Computed values

| formula | symmetry | system | functional | remark | net spin moment [μ_B/atom] |
|---|---|---|---|---|---|
| L21 VCo2Sn | - | (110) surface, d_slab = 4.2 Å | DFT (r2SCAN) | doubtful | 0.20 |
| bcc Fe | - | (110) surface, d_slab = 11.8 Å | DFT (r2SCAN) | - | 2.63 |
| orthorhombic FeCoPd2 | Pmmm, no. 47 | (110) surface, d_slab = 4.4 Å | DFT-PBE | - | 1.46 |
| MnRh | - | (110) film, ~8 Å thick | LDA (VWN) | - | 1.95 |
| rhombohedral ScLa2FeO6 | R-3, no. 148 | - | DFT-PBE | not the ground state | 0.22 |
| CoCu2 | I4/mmm | (001) surface, 5.6 Å film | RPBE | - | 0.56 |
| VPt3Se8 | P-3m1 | - | PBE+D3(BJ) | - | 0.14 |
| hexagonal MnBi | P6_3/mmc, no. 194 | (10-10) surface, d_slab = 11.2 Å | DFT-PBE | - | 1.78 |
| B19 TiAu martensite | - | (110) surface, d_slab = 4.9 Å | DFT (r2SCAN) | - | 0.66 |
| Fe2PtPd | Pmmm | (110) surface, 8.7 Å film | DFT-PBEsol | - | 1.69 |
| cubic MnCo | Pm-3m, no. 221 | (110) surface, d_slab = 6.0 Å | DFT-PBEsol | - | 1.99 |
| FePt2Ni | Pmmm | (110) surface, 8.6 Å film | DFT-PBEsol | - | 1.09 |
| monoclinic Ti2V2CN | C2/m, no. 12 | (100) surface, d_slab = 10.2 Å | DFT (r2SCAN) | - | 0.12 |
| AuCu5 | - | (001) film, ≈13-Å-thick layer, film plane {111} in the underlying cubic frame, outermost Cu exchanged for Ni | DFT (r2SCAN) | - | 0.28 |
| tetragonal CsFe2As2 | I4/mmm, no. 139 | (101) surface, d_slab = 7.2 Å | DFT-PBE | - | 0.64 |
| trigonal NiCoPd | P3m1, no. 156 | - | DFT-PBE | - | 0.95 |
| orthorhombic Co2Cu3 | Immm, no. 71 | (001) surface, d_slab = 12.6 Å | DFT-PBEsol | - | 0.65 |
| MnCoFe5Ni | P4/mmm | - | DFT-PBEsol | - | 1.89 |
| Ag | - | (0001) film, ~14 Å thick, outermost Ag replaced by Rh | DFT (LDA) | doubtful | 0.19 |
| MnZnF2Cl2 | Cmmm | - | PBEsol+U | - | 0.83 |
| orthorhombic TiTaCoAl3 | Amm2, no. 38 | (010) surface, d_slab = 5.6 Å | DFT (LDA) | - | 0.00 |
| monoclinic CoPd | C2/m, no. 12 | (001) surface, d_slab = 17.5 Å | BLYP | - | 1.10 |
| L11 CoPt | R-3m, no. 166 | (11-20) surface, d_slab = 6.7 Å | DFT-PBEsol | - | 1.15 |
| L10 MnGa | P4/mmm, no. 123 | (110) surface, d_slab = 7.7 Å | DFT-PBEsol | - | 1.46 |
| orthorhombic CrNb2CN2 | Immm, no. 71 | (001) surface, d_slab = 18.4 Å | DFT-PBE | - | 0.39 |
| LiFeAs | P4/nmm | (100) surface, 5.7 Å film | revPBE | - | 0.63 |
| tetragonal KMnP | P4/nmm, no. 129 | (100) surface, d_slab = 5.7 Å | DFT-PBE | not the ground state | 0.85 |
| tetragonal MnFeNi2 | I-4m2, no. 119 | (100) surface, d_slab = 5.2 Å | DFT-PBE | not the ground state | 1.88 |
| Zr3Mn8Al | P3m1 | - | DFT-PBEsol | doubtful: differences from other cells or methods may come from unequal k-meshes, smearings or other settings | 0.07 |
| monoclinic AlVSe2Te2 | Pm, no. 6 | - | DFT (LDA) | - | 0.14 |
| CdI2-type FeI2 | - | sheet, 4-layer slab | DFT (LDA) | not the ground state | 1.33 |
| L10 NiFe | P4/mmm | (110) surface, 5.2 Å film | DFT-PBE | - | 1.79 |